Computed values

| compound | space group | theory | result |
|---|---|---|---|
| MnS₂ | P2₁/m | r2SCAN+rVV10 | electron effective mass m* (in-plane) 0.76 m_e; conduction-band density-of-states effective mass 1.7 m_e; effective density of states at the conduction band edge at room temperature 5.5e+19 per cm³; separation between the lowest conduction band and the next one of the same spin 0.16 eV; hole effective mass m_p* 0.59 m_e; hole mass m_h along the layers 0.41 m_e |
| Bi(NO₃)₃ | P2₁/c | r2SCAN+rVV10 | electron effective mass m* (in-plane) 4.8 m_e; conduction-band density-of-states effective mass 11 m_e; effective density of states at the conduction band edge at room temperature 8.7e+20 per cm³; spacing of the two lowest CBs 0.00 eV; hole effective mass m_p* 8.6 m_e; hole mass m_h along the layers 6.3 m_e |
| Li₂Pd(OH)₆·2H₂O | P2₁/c | r2SCAN+rVV10 | electron effective mass m* (in-plane) 2.9 m_e; conduction-band density-of-states effective mass 3.0 m_e; effective density of states at the conduction band edge at room temperature 1.3e+20 per cm³; spacing of the two lowest CBs 0.00 eV; hole effective mass m_p* 7.4 m_e; hole mass m_h along the layers 5.2 m_e |
| InGaS₃ | P1 | r2SCAN+rVV10 | electron effective mass m* (in-plane) 0.25 m_e; conduction-band density-of-states effective mass 0.26 m_e; effective density of states at the conduction band edge at room temperature 3.3e+18 per cm³; spacing of the two lowest CBs 1.28 eV; hole effective mass m_p* 5.3 m_e; hole mass m_h along the layers 4.5 m_e |
| BiGaAl₂S₆ | C2/c | r2SCAN+rVV10 | electron effective mass m* (in-plane) 0.55 m_e; conduction-band density-of-states effective mass 1.1 m_e; effective density of states at the conduction band edge at room temperature 2.8e+19 per cm³; spacing of the two lowest CBs 0.45 eV; hole effective mass m_p* 2.4 m_e; hole mass m_h along the layers 2.7 m_e |
| AuSCl | P1̄ | r2SCAN+rVV10 | electron effective mass m* (in-plane) 0.30 m_e; conduction-band density-of-states effective mass 0.48 m_e; effective density of states at the conduction band edge at room temperature 8.4e+18 per cm³; spacing of the two lowest CBs 2.54 eV; hole effective mass m_p* 2.2 m_e; hole mass m_h along the layers 1.9 m_e |
| MgAsS2Br | C2/m | r2SCAN+rVV10 | electron effective mass m* (in-plane) 0.32 m_e; conduction-band density-of-states effective mass 1.6 m_e; effective density of states at the conduction band edge at room temperature 4.9e+19 per cm³; spacing of the two lowest CBs 0.71 eV; hole effective mass m_p* 1.7 m_e; hole mass m_h along the layers 1.9 m_e |
| C₁₄H₂₈CoNa₂O₂₀ | P1̄ | r2SCAN+U+rVV10 | electron effective mass m* (in-plane) 36 m_e; conduction-band density-of-states effective mass 9.1 m_e; effective density of states at the conduction band edge at room temperature 6.9e+20 per cm³; separation between the lowest conduction band and the next one of the same spin 0.73 eV; absolute energy difference between the majority- and minority-spin conduction band edges 0.02 eV; hole effective mass m_p* 7.6 m_e |